formula; space group; system; functional; remark; result; observed
Zn4SSe2Te; P3m1; +2.4% biaxial strain in the (0001) plane; PBEsol+D3(BJ); -; "harmonic mean of the directional hole effective masses 0.275 m_0; E_strain 9.345 meV atom⁻¹; average in-plane stress (σ_xx + σ_yy)/2 (tensile > 0) 2.964 GPa"; -
ordered GaP0.5As0.5; P3m1; on the lattice of Al2PAs; r2SCAN; -; harmonic mean of the directional hole effective masses 0.182 m_0; -
vacancy-ordered double perovskite PtCs2I6; -; +2.4% biaxial strain in the (111) plane, other dimensions held; r²SCAN+rVV10; doubtful; harmonic mean of the directional hole effective masses 0.935 m_0; -
AgSbBr4; P3m1; -; PBE+D3(BJ); -; harmonic mean of the directional hole effective masses 1.087 m_0; -
Ti3SrBa2O9; Cmmm; +2.4% uniaxial strain along [100], other dimensions held; AM05; -; harmonic mean of the directional hole effective masses 1.165 m_0; -
YNbO4; P-4m2; at 6 GPa; rVV10; doubtful; harmonic mean of the directional hole effective masses 1.326 m_0; -
Ba2ZrTiO6; Amm2; -; PBEsol; doubtful; harmonic mean of the directional hole effective masses 1.209 m_0; -
ordered Sn1.5Si1.5N4; Pm; +2.4% biaxial strain in the (010) plane; revTPSS; doubtful; harmonic mean of the directional hole effective masses 1.780 m_0; -
CdZnMg4O6; Pm; +1% biaxial strain in the (001) plane, other dimensions held; mBJ; doubtful; harmonic mean of the directional hole effective masses 1.820 m_0; -
HfZnCu2Se4; I-4; +1% uniaxial strain along [001]; PBEsol; -; "harmonic mean of the directional hole effective masses 0.654 m_0; E_strain 0.241 meV atom⁻¹; σ (uniaxial, tension positive) 0.365 GPa"; -
NaSbTe2; R-3m; +3.6% uniaxial strain along [0001]; GLLB-SC; -; harmonic mean of the directional hole effective masses 0.656 m_0; -
ordered GaP0.8As0.2; R3m; -; r2SCAN; -; harmonic mean of the directional hole effective masses 0.227 m_0; -
Ag2SeBr6; Fm-3m; -; PBEsol; -; harmonic mean of the directional hole effective masses 0.902 m_0; -
Pb3F5I; Cmc21; +3.6% shear strain between [010] and [100]; PBEsol; -; "harmonic mean of the directional hole effective masses 1.370 m_0; E_strain 0.295 meV atom⁻¹; shearing stress 0.177 GPa"; -
ordered W0.5Mo0.5SeTe; P-6m2; -; PBE; -; harmonic mean of the directional hole effective masses 0.615 m_0; -
Cs2TeSe2; Cmc21; +1.6% uniaxial strain along [010], other dimensions held; GLLB-SC; doubtful; harmonic mean of the directional hole effective masses 2.325 m_0; -
rutile TiO2; P42/mnm; -2.4% uniaxial strain along [001], other dimensions held; GFN1-xTB (tight binding); -; "harmonic mean of the directional hole effective masses 0.893 m_0; E_strain 5.820 meV atom⁻¹; σ (uniaxial, tension positive) -8.700 GPa"; unstrained TiO2 (anatase, I41/amd): hole mass = 0.8 m_e
cubic TaBiBa2O6; Fm-3m; -; r2SCAN; -; harmonic mean of the directional hole effective masses 0.359 m_0; -
BiSbS3; C2; +3.6% biaxial strain in the (100) plane; PBE; -; "harmonic mean of the directional hole effective masses 1.173 m_0; E_strain 7.269 meV atom⁻¹; average in-plane stress (σ_xx + σ_yy)/2 (tensile > 0) 1.147 GPa"; -
Sn2Ba3; P43212; -1% uniaxial strain along [001]; PBE+D3(BJ); -; harmonic mean of the directional hole effective masses 0.780 m_0; -
CuAgS; Cmcm; at 5 GPa; PBEsol; doubtful; harmonic mean of the directional hole effective masses 0.341 m_0; -
ordered ZnSe0.5Te0.5; P3m1; -2% biaxial strain in the (10-10) plane; PBE; -; "harmonic mean of the directional hole effective masses 0.210 m_0; E_strain 6.540 meV atom⁻¹; average in-plane stress (σ_xx + σ_yy)/2 (tensile > 0) -1.927 GPa"; -
Mg3CdS4; P-43m; -3% biaxial strain in the (111) plane; GLLB-SC; -; harmonic mean of the directional hole effective masses 0.700 m_0; -
CuAgY2Cl8; P-4; -; PBEsol; doubtful; harmonic mean of the directional hole effective masses 3.481 m_0; -
ordered Pb2Hf0.5Zr0.5SnO6; Amm2; -0.5% biaxial strain in the (100) plane; PBEsol; -; "harmonic mean of the directional hole effective masses 0.643 m_0; E_strain 0.590 meV atom⁻¹; average in-plane stress (σ_xx + σ_yy)/2 (tensile > 0) -1.440 GPa"; -
Sr2TiGeO6; Fm-3m; on the lattice of Sr2HfGeO6; LDA; doubtful; harmonic mean of the directional hole effective masses 1.141 m_0; -
ordered Mo0.5W0.5S0.5Se1.5; P3m1; +1.5% uniaxial strain along [0001]; rev-vdW-DF2; -; "harmonic mean of the directional hole effective masses 0.980 m_0; E_strain 0.504 meV atom⁻¹; σ (uniaxial, tension positive) 0.663 GPa"; -
Ba2LaNbO6; C2/m; -3.6% biaxial strain in the (001) plane, other dimensions held; PBEsol; -; "harmonic mean of the directional hole effective masses 2.236 m_0; E_strain 38.22 meV atom⁻¹; average in-plane stress (σ_xx + σ_yy)/2 (tensile > 0) -11.57 GPa"; -
SnHf2Pb3O9; Cm; -; SCAN; doubtful; harmonic mean of the directional hole effective masses 0.909 m_0; -
H2InCrO4; Pm; -; PBE; -; "harmonic mean of the directional hole effective masses 2.846 m_0; largest on-site spin moment 2.842 μ_B"; -
SnSi5C6; Cm; +1.5% uniaxial strain along [001]; TPSS; -; harmonic mean of the directional hole effective masses 0.668 m_0; -
VCrO4-III; -; -1.5% uniaxial strain along [001]; PBE; doubtful; harmonic mean of the directional hole effective masses 1.868 m_0; -